* RbLi2Ga2(BO3)3 (P2/c, monoclinic): r²SCAN one-dimensional r.m.s. amplitude of vibration of rubidium atoms at 298 K 0.139 Å, one-dimensional r.m.s. amplitude of vibration of lithium atoms at 298 K 0.111 Å, one-dimensional r.m.s. amplitude of vibration of gallium atoms at 298 K 0.089 Å, one-dimensional r.m.s. amplitude of vibration of boron atoms at 298 K 0.091 Å, one-dimensional r.m.s. amplitude of vibration of oxygen atoms at 298 K 0.110 Å
* Ba3Fe2SnO9 (P-3m1, trigonal): r²SCAN+U one-dimensional r.m.s. amplitude of vibration of barium atoms at 298 K 0.070 Å, one-dimensional r.m.s. amplitude of vibration of iron atoms at 298 K 0.064 Å, one-dimensional r.m.s. amplitude of vibration of tin atoms at 298 K 0.055 Å, one-dimensional r.m.s. amplitude of vibration of oxygen atoms at 298 K 0.099 Å
* ordered AlSb0.5P0.5 (P-4m2, tetragonal): r²SCAN+rVV10 one-dimensional r.m.s. amplitude of vibration of aluminum atoms at 298 K 0.095 Å, one-dimensional r.m.s. amplitude of vibration of antimony atoms at 298 K 0.090 Å, one-dimensional r.m.s. amplitude of vibration of phosphorus atoms at 298 K 0.089 Å
* LiSr3TaO6 (R-3c, rhombohedral): r²SCAN one-dimensional r.m.s. amplitude of vibration of lithium atoms at 298 K 0.232 Å, one-dimensional r.m.s. amplitude of vibration of strontium atoms at 298 K 0.081 Å, one-dimensional r.m.s. amplitude of vibration of tantalum atoms at 298 K 0.066 Å, one-dimensional r.m.s. amplitude of vibration of oxygen atoms at 298 K 0.106 Å
* CaSO4 (P6222, hexagonal): r²SCAN one-dimensional r.m.s. amplitude of vibration of calcium atoms at 298 K 0.092 Å, one-dimensional r.m.s. amplitude of vibration of sulfur atoms at 298 K 0.087 Å, one-dimensional r.m.s. amplitude of vibration of oxygen atoms at 298 K 0.115 Å
* Gd2MoO3(SeO3)3 (P-1, triclinic): r²SCAN one-dimensional r.m.s. amplitude of vibration of gadolinium atoms at 298 K 0.073 Å, one-dimensional r.m.s. amplitude of vibration of molybdenum atoms at 298 K 0.072 Å, one-dimensional r.m.s. amplitude of vibration of selenium atoms at 298 K 0.075 Å, one-dimensional r.m.s. amplitude of vibration of oxygen atoms at 298 K 0.096 Å
* ScAuSi (P-6m2, hexagonal): r²SCAN one-dimensional r.m.s. amplitude of vibration of scandium atoms at 298 K 0.079 Å, one-dimensional r.m.s. amplitude of vibration of gold atoms at 298 K 0.074 Å, one-dimensional r.m.s. amplitude of vibration of silicon atoms at 298 K 0.081 Å
* LaSn2 (Cmmm): r²SCAN one-dimensional r.m.s. amplitude of vibration of lanthanum atoms at 298 K 0.090 Å, one-dimensional r.m.s. amplitude of vibration of tin atoms at 298 K 0.116 Å
* Ca3AlP3 (Pnma): r²SCAN one-dimensional r.m.s. amplitude of vibration of calcium atoms at 298 K 0.098 Å, one-dimensional r.m.s. amplitude of vibration of aluminum atoms at 298 K 0.086 Å, one-dimensional r.m.s. amplitude of vibration of phosphorus atoms at 298 K 0.089 Å
* TmWO4Cl (P-1, triclinic): r²SCAN one-dimensional r.m.s. amplitude of vibration of thulium atoms at 298 K 0.082 Å, one-dimensional r.m.s. amplitude of vibration of tungsten atoms at 298 K 0.079 Å, one-dimensional r.m.s. amplitude of vibration of oxygen atoms at 298 K 0.114 Å, one-dimensional r.m.s. amplitude of vibration of chlorine atoms at 298 K 0.125 Å
* BiSiTe3 (R-3, rhombohedral): r²SCAN+rVV10 one-dimensional r.m.s. amplitude of vibration of bismuth atoms at 298 K 0.140 Å, one-dimensional r.m.s. amplitude of vibration of silicon atoms at 298 K 0.125 Å, one-dimensional r.m.s. amplitude of vibration of tellurium atoms at 298 K 0.133 Å
* CsBeCrSe3 (Cmcm, orthorhombic): r²SCAN+rVV10 one-dimensional r.m.s. amplitude of vibration of cesium atoms at 298 K 0.135 Å, one-dimensional r.m.s. amplitude of vibration of beryllium atoms at 298 K 0.107 Å, one-dimensional r.m.s. amplitude of vibration of chromium atoms at 298 K 0.087 Å, one-dimensional r.m.s. amplitude of vibration of selenium atoms at 298 K 0.092 Å
* BaBiO(BO3) (Pnma, orthorhombic): r²SCAN one-dimensional r.m.s. amplitude of vibration of barium atoms at 298 K 0.093 Å, one-dimensional r.m.s. amplitude of vibration of bismuth atoms at 298 K 0.091 Å, one-dimensional r.m.s. amplitude of vibration of boron atoms at 298 K 0.093 Å, one-dimensional r.m.s. amplitude of vibration of oxygen atoms at 298 K 0.108 Å
* BiScIn2O6 (R3, rhombohedral): r²SCAN one-dimensional r.m.s. amplitude of vibration of bismuth atoms at 298 K 0.078 Å, one-dimensional r.m.s. amplitude of vibration of scandium atoms at 298 K 0.072 Å, one-dimensional r.m.s. amplitude of vibration of indium atoms at 298 K 0.071 Å, one-dimensional r.m.s. amplitude of vibration of oxygen atoms at 298 K 0.086 Å
* Be2GeSiP4 (I-4, tetragonal): r²SCAN one-dimensional r.m.s. amplitude of vibration of beryllium atoms at 298 K 0.085 Å, one-dimensional r.m.s. amplitude of vibration of germanium atoms at 298 K 0.071 Å, one-dimensional r.m.s. amplitude of vibration of silicon atoms at 298 K 0.071 Å, one-dimensional r.m.s. amplitude of vibration of phosphorus atoms at 298 K 0.072 Å
* Ca3Ga3SbSi2O14 (P321, trigonal): r²SCAN one-dimensional r.m.s. amplitude of vibration of calcium atoms at 298 K 0.125 Å, one-dimensional r.m.s. amplitude of vibration of gallium atoms at 298 K 0.080 Å, one-dimensional r.m.s. amplitude of vibration of antimony atoms at 298 K 0.069 Å, one-dimensional r.m.s. amplitude of vibration of silicon atoms at 298 K 0.080 Å, one-dimensional r.m.s. amplitude of vibration of oxygen atoms at 298 K 0.108 Å
* K3Ca2UO6 (C2/m, monoclinic): r²SCAN+U one-dimensional r.m.s. amplitude of vibration of potassium atoms at 298 K 0.111 Å, one-dimensional r.m.s. amplitude of vibration of calcium atoms at 298 K 0.079 Å, one-dimensional r.m.s. amplitude of vibration of uranium atoms at 298 K 0.063 Å, one-dimensional r.m.s. amplitude of vibration of oxygen atoms at 298 K 0.087 Å
* B1 InN: r²SCAN one-dimensional r.m.s. amplitude of vibration of indium atoms at 298 K 0.062 Å, one-dimensional r.m.s. amplitude of vibration of nitrogen atoms at 298 K 0.074 Å
* Zr2Te (Pnma): r²SCAN one-dimensional r.m.s. amplitude of vibration of zirconium atoms at 298 K 0.075 Å, one-dimensional r.m.s. amplitude of vibration of tellurium atoms at 298 K 0.071 Å
* BaCaPb (Pnma, orthorhombic): r²SCAN one-dimensional r.m.s. amplitude of vibration of barium atoms at 298 K 0.130 Å, one-dimensional r.m.s. amplitude of vibration of calcium atoms at 298 K 0.122 Å, one-dimensional r.m.s. amplitude of vibration of lead atoms at 298 K 0.115 Å
* Sr7Hf(BO3)6 (R-3, rhombohedral): r²SCAN one-dimensional r.m.s. amplitude of vibration of strontium atoms at 298 K 0.096 Å, one-dimensional r.m.s. amplitude of vibration of hafnium atoms at 298 K 0.069 Å, one-dimensional r.m.s. amplitude of vibration of boron atoms at 298 K 0.085 Å, one-dimensional r.m.s. amplitude of vibration of oxygen atoms at 298 K 0.109 Å
* C7H7NO6Zn (C2/c, monoclinic): r²SCAN+rVV10 one-dimensional r.m.s. amplitude of vibration of nitrogen atoms at 298 K 0.112 Å, one-dimensional r.m.s. amplitude of vibration of hydrogen atoms at 298 K 0.179 Å, one-dimensional r.m.s. amplitude of vibration of zinc atoms at 298 K 0.115 Å, one-dimensional r.m.s. amplitude of vibration of carbon atoms at 298 K 0.113 Å, one-dimensional r.m.s. amplitude of vibration of oxygen atoms at 298 K 0.143 Å
* Gd3Cu3Sb4 (I-43d, cubic): r²SCAN one-dimensional r.m.s. amplitude of vibration of gadolinium atoms at 298 K 0.087 Å, one-dimensional r.m.s. amplitude of vibration of copper atoms at 298 K 0.089 Å, one-dimensional r.m.s. amplitude of vibration of antimony atoms at 298 K 0.077 Å
* TlGeI3 (Pnma, orthorhombic): r²SCAN+rVV10 one-dimensional r.m.s. amplitude of vibration of thallium atoms at 298 K 0.215 Å, one-dimensional r.m.s. amplitude of vibration of germanium atoms at 298 K 0.159 Å, one-dimensional r.m.s. amplitude of vibration of iodine atoms at 298 K 0.145 Å